First-principles data

Formula; Symmetry; Case; Method; Result
half-Heusler TiPtGe; -; bismuth-on-platinum substitution, 25% Bi; PBEsol+DMFT; "largest lasting moment of a d shell in the paramagnet 0.418 μB; largest instantaneous moment of a d shell 1.625 μB"
ZrNi2Sn(110) surface; Fm-3m, #225; 4.4 Å film; PBEsol+DMFT; "largest lasting moment of a d shell in the paramagnet 0.066 μB; largest instantaneous moment of a d shell 1.011 μB; mass enhancement of the quasiparticles 1.156"
KRuO3; P21/c; -; PBEsol+DMFT; "largest lasting moment of a d shell in the paramagnet 0.669 μB; largest instantaneous moment of a d shell 1.568 μB"
Tb2Fe2CSi2; C2/m; (010) surface, 3.9 Å film; PBEsol+DMFT; "largest lasting moment of a d shell in the paramagnet 0.455 μB; largest instantaneous moment of a d shell 1.788 μB; mass enhancement of the quasiparticles 1.332"